DFT results

The reaction F* + Hf(NEtMe)4 → NEtMe* + HfF(NEtMe)3 (Hf(NEtMe)4 = tetrakis(ethylmethylamido)hafnium) on amorphous HfO2 with 6.7 F per nm² (1.19 nm² cell, gas at 10 Pa) was studied in transition-state theory on r²SCAN+rVV10 (remark: this method missed its lab check on sticking probabilities; a higher saddle may lie on the way; crowded by its periodic images; one patch of a glass that a learned potential made; the product can fall back, so it assumes a further step that takes 1 s; the slab has a lower form), where its log10 of net reaction events per site per second at 150 °C, disregarding competing reactions equals -3.9, its log10 of net reaction events per site per second at 250 °C, disregarding competing reactions equals -0.5, its log10 of net reaction events per site per second at 350 °C, disregarding competing reactions equals 3.1 and its log10 of net reaction events per site per second at 450 °C, disregarding competing reactions equals 3.9.